First-principles data

Q: What does DFT-r2SCAN give for a free-standing [100] nanowire (d = 0.79 nm) of tetragonal Al3Ti in I4/mmm, no. 139 (D022 structure, 12 atoms per repeat, as Al9Ti3) (remark: magnetic here, unlike the bulk, perhaps spuriously)?
A: The mean bond-length relaxation (d_relaxed − d_ideal)/d_ideal from the ideal cut is -2.0 % and the maximum internuclear distance across the wire is 6.3 angstrom.

Task: estimate the DFT-r2SCAN result for a free-standing [110] nanowire (d = 0.49 nm) of cubic RhAl in Pm-3m, no. 221 (6 atoms per repeat, as Al3Rh3).
Answer: mean bond-length relaxation (d_relaxed − d_ideal)/d_ideal from the ideal cut -4.7 % and maximum internuclear distance across the wire 4.0 angstrom

Q: What does DFT-r2SCAN give for a free-standing [110] nanowire (d = 1.97 nm) of cubic NiSi2 in Fm-3m, no. 225 (89 atoms per repeat, as Ni30Si59)?
A: The mean bond-length relaxation (d_relaxed − d_ideal)/d_ideal from the ideal cut is -0.9 % and the maximum internuclear distance across the wire is 19.0 angstrom.

Q: What does DFT-r2SCAN give for a free-standing [111] nanowire (d = 1.33 nm) of cubic RuAl in Pm-3m, no. 221 (54 atoms per repeat, as Al27Ru27) (remark: magnetic here, unlike the bulk, perhaps spuriously)?
A: The mean bond-length relaxation (d_relaxed − d_ideal)/d_ideal from the ideal cut is -1.0 % and the maximum internuclear distance across the wire is 11.9 angstrom.